DFT results

With DFT (r2SCAN), we obtain for Cr5O8 (C2/m) a net magnetic moment μ of 0.62 Bohr magnetons per atom.
Calculations on GeLaTe (I4/mmm, no. 139) with DFT (PBE) yield a net magnetic moment μ of 0.00 Bohr magnetons per atom.
With DFT (r2SCAN), we obtain for CdO6Ta2 (Cmc2_1, no. 36) a net magnetic moment μ of 0.00 Bohr magnetons per atom.
Calculations on Br7Ir3Te (Cm, no. 8) with r2SCAN+rVV10 yield a net magnetic moment μ of 0.00 Bohr magnetons per atom.
Calculations on LiO8V4 (Pm, no. 6) with r2SCAN+U yield a net magnetic moment μ of 0.38 Bohr magnetons per atom.
With r2SCANh, we obtain for F7YYb2 (C2/c, no. 15) a net magnetic moment μ of 0.00 Bohr magnetons per atom.
With DFT (r2SCAN), we obtain for H6LaNi2Rh3 (P3m1, no. 156) a net magnetic moment μ of 0.00 Bohr magnetons per atom.
With DFT (r2SCAN), we obtain for BaRu2Sb2 (I4/mmm, no. 139) a net magnetic moment μ of 0.00 Bohr magnetons per atom.
With r2SCAN+U, we obtain for Cl6Cs2NiPd (P-6m2, no. 187) a net magnetic moment μ of 0.00 Bohr magnetons per atom.
Calculations on Ba3I2O4Si (P-1, no. 2) with DFT (PBE) yield a net magnetic moment μ of 0.00 Bohr magnetons per atom.
Calculations on IrLaTe (Pnma, no. 62) with DFT (r2SCAN) yield a net magnetic moment μ of 0.00 Bohr magnetons per atom.
Calculations on PbFCl-type BrCaF with DFT (PBE) yield a net magnetic moment μ of 0.00 Bohr magnetons per atom.
Calculations on BiLiO2 (P4/nmm, no. 129) with r2SCAN+D4 yield a net magnetic moment μ of 0.00 Bohr magnetons per atom.
With DFT (r2SCAN), we obtain for Ruddlesden–Popper antiperovskite Br3Li7O2 a net magnetic moment μ of 0.00 Bohr magnetons per atom.
With DFT (r2SCAN), we obtain for Sr2Mg2Mn2Ge3 (I4mm) a net magnetic moment μ of 0.00 Bohr magnetons per atom.
With DFT (r2SCAN), we obtain for BiK2Tl (Fm-3m, no. 225) a net magnetic moment μ of 0.00 Bohr magnetons per atom.
Calculations on Cl2OsSc2 (P-3m1, no. 164) with DFT (r2SCAN) yield a net magnetic moment μ of 0.16 Bohr magnetons per atom.
Calculations on Li5N3Ni2 (C2/m, no. 12) with DFT (r2SCAN) yield a net magnetic moment μ of 0.00 Bohr magnetons per atom.
Calculations on TaMoO4 (I41md) with r2SCAN+U yield a net magnetic moment μ of 0.00 Bohr magnetons per atom.
With DFT (r2SCAN), we obtain for Ba3Sb2 (P-3m1, no. 164) a net magnetic moment μ of 0.00 Bohr magnetons per atom.
Calculations on S-phase Al2CuMg with DFT (PBE) yield a net magnetic moment μ of 0.00 Bohr magnetons per atom.
Calculations on Br6Cs2KSc (I4/m, no. 87) with r2SCAN+rVV10 yield a net magnetic moment μ of 0.00 Bohr magnetons per atom.
Calculations on LiNdCd2 (Fm-3m) with DFT (r2SCAN) (remark: 4f moments left out) yield a net magnetic moment μ of 0.00 Bohr magnetons per atom.
Calculations on NiRuAl2 (Fm-3m) with DFT (r2SCAN) yield a net magnetic moment μ of 0.00 Bohr magnetons per atom.